Computed values

* Zr5Pb3Te [P63/mcm]: r²SCAN mean Zr Bader volume 17.9 Å³, mean Pb Bader volume 31.2 Å³, mean Te Bader volume 26.8 Å³
* YNi₂Ge₂ [No. 139]: r²SCAN n(Ge 4p) per atom summed over filled states 3.1, E_F-referenced center of mass of the occupied Ge 4p partial DOS -3.62 eV
* Rb2KPaO4 [P2/m]: r²SCAN m_e* 4.10 m₀
* SrYGaS₄ [No. 11]: r²SCAN calculated minimum direct band gap 2.25 eV
* PbZnF₆ [No. 148]: r²SCAN G-modulus 23.3 GPa, elastic modulus (E) 53.8 GPa, Poisson ratio 0.15, mass per unit volume 5.80 g cm⁻³, bulk modulus 21.9 GPa, universal anisotropic index 3.4
* C₁₂H₁₄Cl₂O₄ [No. 15]: r²SCAN+rVV10 mean Bader effective charge Q_B of C 0.37 e, mean Bader effective charge Q_B of H 0.04 e, mean Bader effective charge Q_B of O -1.14 e, mean Bader effective charge Q_B of Cl -0.19 e
* Y₁₂Co₆Au [No. 204]: r²SCAN net magnetization 0.04 Bohr magnetons per atom
* TiRuPdAl [No. 99]: r²SCAN mean Bader effective charge Q_B of Ti 1.49 e, mean Bader effective charge Q_B of Ru -1.70 e, mean Bader effective charge Q_B of Pd -1.55 e, mean Bader effective charge Q_B of Al 1.76 e